Computed values

With r2SCAN+rVV10, we obtain for the polar Pca2₁ phase of Hf0.5Zr0.5O2 with 6.25 cat.% Ga and compensating vacancies on 1.56% of O sites ((001) film at +1% biaxial strain, one quasi-random Hf15Zr15Ga2O63 cell) an average volume per cation of 33.82 Å^3, an average polar distortion amplitude per anion, measured from the fluorite positions of 0.236 Å and an in-plane film stress, averaged over the two in-plane directions (tensile > 0) of 4.0 GPa.